{"formula": "LiAuI4", "sg": "P21/c", "xc": "PBE+D3(BJ)", "computed minimum direct band gap [eV]": 0.612}
{"formula": "Ga2AsSb", "case": "thin film exposing the (11-20) face, about 8 Å thick ({110} on the underlying cubic axes), with P for the outermost As", "xc": "HSEsol", "computed minimum direct band gap [eV]": 1.538}
{"formula": "InBP2", "sg": "R3m, no. 160", "case": "(11-20) surface plane, 7.3 Å film", "xc": "PBE", "computed minimum direct band gap [eV]": 0.806}
{"formula": "MgTe", "case": "thin film exposing the (001) face, about 12 Å thick, with S for the outermost Te", "xc": "LDA", "computed minimum direct band gap [eV]": 1.010}
{"formula": "InGaPSb", "sg": "R3m, no. 160", "case": "(11-20) surface plane, 8.5 Å film", "xc": "HSE06+D3(BJ)", "computed minimum direct band gap [eV]": 1.774}
{"formula": "HfZrO4", "sg": "P21/m, no. 11", "xc": "PBE", "computed minimum direct band gap [eV]": 4.350}
{"formula": "zincblende ZnO", "case": "(110) surface plane, 8.1 Å film", "xc": "HSE06@PBE", "computed minimum direct band gap [eV]": 2.883, "experimental value": "bulk ZnO (zinc blende, F-43m): band gap 3.27 eV"}
{"formula": "TiO2", "case": "thin film exposing the (100) face, about 9 Å thick", "xc": "PBEsol", "computed minimum direct band gap [eV]": 2.403}